DFT (r2SCAN) predicts that a SiGe channel with an amorphous BeO dielectric (remark: a learned potential made the glass; this method failed its lab check) has an insulator mass density ρ of 2.383 g/cm^3 and an electronic dielectric constant of the gate insulator of 2.650.

DFT (r2SCAN) gives a 4H-SiC channel with an amorphous NdScO$_3$ dielectric (remark: a learned potential made the glass) an insulator mass density ρ of 5.392 g/cm^3 and an electronic dielectric constant of the gate insulator of 4.164.

DFT (r2SCAN) predicts that a 1L-WS$_2$ channel with an amorphous Hf$_{0.9}$Y$_{0.1}$O$_{1.95}$ dielectric (remark: a learned potential made the glass; this method failed its lab check) has an insulator mass density ρ of 8.477 g/cm^3 and an electronic dielectric constant of the gate insulator of 4.051.

DFT (r2SCAN) gives a 1L-MoS$_2$ channel with an amorphous Ba$_{0.1}$Mg$_{0.9}$O dielectric (remark: a learned potential made the glass; this method failed its lab check) an insulator mass density ρ of 3.277 g/cm^3 and an electronic dielectric constant of the gate insulator of 2.988.

DFT (r2SCAN) predicts that amorphous La0.8Zr0.2O1.6 on monolayer MoTe2 (remark: a learned potential made the glass; this method failed its lab check) has an insulator mass density ρ of 6.028 g/cm^3 and an electronic dielectric constant of the gate insulator of 4.279.

DFT (r2SCAN) predicts that amorphous Al0.6Si0.4O1.03N0.44 on InP (remark: a learned potential made the glass; this method failed its lab check) has an insulator mass density ρ of 2.577 g/cm^3 and an electronic dielectric constant of the gate insulator of 2.729.

DFT (r2SCAN) gives a GaP channel with an amorphous Al$_{0.6}$Hf$_{0.4}$O$_{1.7}$ dielectric (remark: a learned potential made the glass; this method failed its lab check) an insulator mass density ρ of 5.740 g/cm^3 and an electronic dielectric constant of the gate insulator of 3.253.

DFT (r2SCAN) predicts that a Ge channel with an amorphous P$_{0.9}$Hf$_{0.1}$O$_{2.45}$ dielectric (remark: a learned potential made the glass; this method failed its lab check) has an insulator mass density ρ of 2.386 g/cm^3 and an electronic dielectric constant of the gate insulator of 2.108.

DFT (r2SCAN) predicts that a 4H-SiC channel with an amorphous Zr$_{0.7}$Si$_{0.3}$O$_{1.71}$N$_{0.19}$ dielectric (remark: a learned potential made the glass) has an insulator mass density ρ of 4.301 g/cm^3 and an electronic dielectric constant of the gate insulator of 3.840.

DFT (r2SCAN) gives amorphous Zn0.6Ta0.4O1.6 on GaN (remark: a learned potential made the glass) an insulator mass density ρ of 6.691 g/cm^3 and an electronic dielectric constant of the gate insulator of 3.977.

DFT (r2SCAN) predicts that a SiGe channel with an amorphous Ti$_{0.6}$Al$_{0.4}$O$_{1.8}$ dielectric (remark: a learned potential made the glass; this method failed its lab check) has an insulator mass density ρ of 3.137 g/cm^3 and an electronic dielectric constant of the gate insulator of 3.793.

DFT (r2SCAN) predicts that an InP channel with an amorphous Hf$_{0.6}$Al$_{0.4}$O$_{1.8}$ dielectric (remark: a learned potential made the glass; this method failed its lab check) has an insulator mass density ρ of 6.799 g/cm^3 and an electronic dielectric constant of the gate insulator of 3.499.

DFT (r2SCAN) gives amorphous Hf0.9B0.1O1.95 on monolayer MoS2 (remark: a learned potential made the glass; this method failed its lab check) an insulator mass density ρ of 8.177 g/cm^3 and an electronic dielectric constant of the gate insulator of 3.828.

DFT (r2SCAN) gives a 1L-MoS$_2$ channel with an amorphous SnO$_2$ dielectric (remark: a learned potential made the glass; this method failed its lab check) an insulator mass density ρ of 6.070 g/cm^3 and an electronic dielectric constant of the gate insulator of 4.115.

DFT (r2SCAN) predicts that a 1L-MoS$_2$ channel with an amorphous Sc$_2$Si$_2$O$_7$ dielectric (remark: a learned potential made the glass; this method failed its lab check) has an insulator mass density ρ of 2.704 g/cm^3 and an electronic dielectric constant of the gate insulator of 2.813.

DFT (r2SCAN) gives amorphous Si0.6Dy0.4O1.54N0.17 on GaN (remark: a learned potential made the glass) an insulator mass density ρ of 4.846 g/cm^3 and an electronic dielectric constant of the gate insulator of 2.960.